{"formula": "intermetallic Ca4Ag3AuPb8", "sg": "No. 121", "xc": "BEEF-vdW", "remark": "doubtful: it includes the strain energy of another functional's geometry", "energy of mixing from CaAgPb2 and CaAuPb2 in the P4/nmm structure [meV/atom]": 0.134}